First-principles data

## the gas-phase dissociative electron attachment e⁻ + Fe(acac) → Fe⁻ + acac, acac: acetylacetonato
CCSD(T)//ωB97X-D3(BJ) results
remark: not checked against measurements; a ground state's spin is unsure
thermochemical threshold energy at 0 K: 3.64 eV

## gas-phase dissociative electron attachment e⁻ + YH(OiPr)2 → YH(OiPr) + OiPr⁻
PBE0-D3(BJ)//ωB97X-D3(BJ) results
remark: not checked against measurements
thermochemical threshold energy at 0 K: 3.14 eV

## gas-phase dissociative ionization e⁻ + PCl2(OSiMe3) → PCl(OSiMe3) + Cl⁺ + 2 e⁻
CCSD(T)//ωB97X-D3(BJ) results
remark: not checked against measurements
thermochemical threshold energy at 0 K: 16.39 eV

## gas-phase dissociative ionization e⁻ + HfCpBr2 → HfBr2 + Cp⁺ + 2 e⁻
CCSD(T)//ωB97X-D3(BJ) results
remark: not checked against measurements
thermochemical threshold energy at 0 K: 13.09 eV

## gas-phase dissociative ionization e⁻ + VH(OEt)3 → V(OEt)3⁺ + H + 2 e⁻
ωB97M-V//ωB97X-D3(BJ) results
remark: not checked against measurements
thermochemical threshold energy at 0 K: 8.71 eV

## gas-phase dissociative ionization e⁻ + BMe3(SMe2) → BMe2(SMe2)⁺ + CH3 + 2 e⁻
B2GP-PLYP-D3(BJ)//ωB97X-D3(BJ) results
remark: not checked against measurements
thermochemical threshold energy at 0 K: 8.55 eV

## gas-phase dissociative ionization e⁻ + PdF(hfac) → Pd(hfac) + F⁺ + 2 e⁻, hfac: hexafluoroacetylacetonato
ωB97M-V//ωB97X-D3(BJ) results
remark: not checked against measurements
thermochemical threshold energy at 0 K: 20.52 eV

## gas-phase dissociative electron attachment e⁻ + Y(NH2)(NMe2)2 → Y(NH2)(NMe2) + NMe2⁻
PBE0-D3(BJ)//ωB97X-D3(BJ) results
remark: not checked against measurements
thermochemical threshold energy at 0 K: 3.02 eV